| Formula | Symmetry | Case | Theory | Remark | Result |
|---|---|---|---|---|---|
| PdTaF₆ | C2/m, #12 | - | vdW-DF3-opt2 | - | average DOS within approximately ±0.2 eV of the Fermi level 0.674 states/eV per atom |
| YPt₂Ge₂ | P4/nmm, #129 | 12 GPa | rev-vdW-DF2 | - | average DOS within approximately ±0.2 eV of the Fermi level 0.412 states/eV per atom |
| molybdenum mononitride (MoN) | Pm3̄m, #221 | - | MS2 | - | average DOS within approximately ±0.2 eV of the Fermi level 0.376 states/eV per atom; structural energy difference relative to the P63/mmc form 76.02 meV atom⁻¹ |
| NbAg₃Zn₂ | P4/mmm, #123 | - | BEEF-vdW | - | average DOS within approximately ±0.2 eV of the Fermi level 0.460 states/eV per atom |
| VWMoMn | P4₂/mmc, #131 | ε_[001] = -1%, uniaxial | r2SCAN meta-GGA | - | average DOS within approximately ±0.2 eV of the Fermi level 0.367 states/eV per atom; energy relative to the unstrained structure 1.875 meV atom⁻¹; uniaxial stress (tension positive) -4.380 GPa |
| La2NAs | P4/mmm | - | r²SCAN-L | - | average DOS within approximately ±0.2 eV of the Fermi level 0.145 states/eV per atom |
| B2 IrAl | Pm3̄m, #221 | +0.75% (111) biaxial strain | GW (G₀W₀@PBE) | doubtful | average DOS within approximately ±0.2 eV of the Fermi level 0.243 states/eV per atom; mean Fermi speed 4.162 10⁵ m/s |
| HfNiAgAl | F4̄3m, #216 | - | DFT-LDA | - | average DOS within approximately ±0.2 eV of the Fermi level 0.444 states/eV per atom; mean Fermi speed 3.122 10⁵ m/s |
| MnOsSi₂ | P2₁, #4 | - | r2SCAN meta-GGA | - | average DOS within approximately ±0.2 eV of the Fermi level 0.235 states/eV per atom; largest single-site spin moment (m_max) 3.032 Bohr magnetons |
| In₂Te | Fmm2, #42 | - | rev-vdW-DF2 | - | average DOS within approximately ±0.2 eV of the Fermi level 0.301 states/eV per atom; mean Fermi speed 6.705 10⁵ m/s |
| RbSnTe2 | I4/mcm | - | HSE06 hybrid DFT | - | average DOS within approximately ±0.2 eV of the Fermi level 0.261 states/eV per atom |
| RuNi₂Si₄ | R3̄m, #166 | - | DFT (PBEsol) | - | average DOS within approximately ±0.2 eV of the Fermi level 0.466 states/eV per atom |
| Pt₃Cu₄ | R3m, #160 | (0001) biaxial strain, ε_∥ = +2%, ε_⊥ = 0 | HSE12s | - | average DOS within approximately ±0.2 eV of the Fermi level 0.334 states/eV per atom |
| BaPbIrGe₂ | I4mm, #107 | - | DFT-LDA | - | average DOS within approximately ±0.2 eV of the Fermi level 0.348 states/eV per atom |
| A15 V3Pd | Pm-3n | +0.5% uniaxial strain along [111] | mBEEF | - | average DOS within approximately ±0.2 eV of the Fermi level 1.492 states/eV per atom |
| Sr2IrRhZn4 | Amm2 | +3.38% shear strain between [001] and [100] | r²SCAN+SOC | - | average DOS within approximately ±0.2 eV of the Fermi level 0.496 states/eV per atom |
| PtNi3Al4 | Im-3m | - | DFT (PBEsol) | - | average DOS within approximately ±0.2 eV of the Fermi level 0.397 states/eV per atom; Hill shear modulus 63.74 GPa; Hill-averaged Young's modulus 171.0 GPa; elastic stiffness constant C11 212.7 GPa; elastic stiffness constant C12 162.7 GPa; elastic stiffness constant C44 116.9 GPa |
| MgHg₃Se₃Te | Pmm2, #25 | - | DFT-LDA | - | average DOS within approximately ±0.2 eV of the Fermi level 0.424 states/eV per atom |
| Zr₆GeSb | Pm3̄, #200 | - | optB88-vdW | - | average DOS within approximately ±0.2 eV of the Fermi level 1.311 states/eV per atom |
| PdTeI₂ | P2₁/m, #11 | +0.75% shear deformation between [100] and [010] | DFT-LDA | doubtful: this method may have relaxed the cell to another structure than the given one | average DOS within approximately ±0.2 eV of the Fermi level 0.146 states/eV per atom |
| Y₂PdAu₃Ga₄ | P4̄m2, #115 | - | v2-sregTM | - | average DOS within approximately ±0.2 eV of the Fermi level 0.475 states/eV per atom |
| Sc₅Cu₄Al | P4/mmm, #123 | ε_[100] = +4.5%, uniaxial | HSE06 hybrid DFT | - | average DOS within approximately ±0.2 eV of the Fermi level 0.545 states/eV per atom; energy relative to the unstrained structure 8.543 meV atom⁻¹; uniaxial stress (tension positive) 3.135 GPa |
| Ti₅Ta | P6̄2m, #189 | ε_[0001] = +1.2%, uniaxial | r²SCAN+SOC | - | average DOS within approximately ±0.2 eV of the Fermi level 1.355 states/eV per atom; energy relative to the unstrained structure 1.452 meV atom⁻¹; uniaxial stress (tension positive) 2.027 GPa |
| YGe₂ | Cmcm, #63 | in the unit cell of YSi₂ | r2SCAN meta-GGA | - | average DOS within approximately ±0.2 eV of the Fermi level 0.390 states/eV per atom |
| Tl₂PBi | I4̄2d, #122 | - | DFT (PBEsol) | - | average DOS within approximately ±0.2 eV of the Fermi level 0.141 states/eV per atom |
| LaPt₂SbAs | P4/nmm, #129 | - | HSE06 hybrid DFT | - | average DOS within approximately ±0.2 eV of the Fermi level 0.238 states/eV per atom |
| iridium diboride (IrB₂) | Pmmn, #59 | 5 GPa | LDA (VWN) | - | average DOS within approximately ±0.2 eV of the Fermi level 0.268 states/eV per atom |
| BaMnAl₆ | P4/mmm, #123 | - | HSE06 hybrid DFT | doubtful: it relaxed to a cell whose proportions differ from the given one's by over 8% | average DOS within approximately ±0.2 eV of the Fermi level 0.377 states/eV per atom; spin polarization P close to the Fermi level -39.39 %; largest single-site spin moment (m_max) 4.161 Bohr magnetons |
| Re₃Ir | Pm3̄m, #221 | -1% (001) biaxial strain | HSE12 | - | average DOS within approximately ±0.2 eV of the Fermi level 0.442 states/eV per atom; mean Fermi speed 8.932 10⁵ m/s |
| SnNi₂AuIn₂ | Cmmm, #65 | - | DFT-LDA | - | average DOS within approximately ±0.2 eV of the Fermi level 0.521 states/eV per atom |
| V2PdAu | P4/mmm | on the lattice of V2PdCu | MS1 | - | average DOS within approximately ±0.2 eV of the Fermi level 0.893 states/eV per atom; mean Fermi speed 3.386 10⁵ m/s |
| L12 Ni₃In | - | +1.8% shear deformation between [110] and [001] | HISS | - | average DOS within approximately ±0.2 eV of the Fermi level 0.204 states/eV per atom; spin polarization P close to the Fermi level 13.51 %; largest single-site spin moment (m_max) 0.854 Bohr magnetons |